First-principles data

According to r²SCAN on HSE06 geometries, interstitial Li next to a Lu substitutional on Hf in baddeleyite-type hafnia (charge +1, spin 1/2, about C1 symmetry, nucleus: O with 3 Hf at 2.04 to 2.17 Å, 2.72 Å from the atom with the most spin) has a ¹⁷O C_Q of -1.43 MHz and a ∫(ρ↑ − ρ↓) dV over the atom's Voronoi cell of 0.086 electrons.